Calculated properties

r2SCAN gives TiHf3N (Pm-3m) a mean Bader basin volume (Hf) of 19.6 Å³, a mean Bader basin volume (Ti) of 16.8 Å³ and a mean Bader basin volume (N) of 12.0 Å³.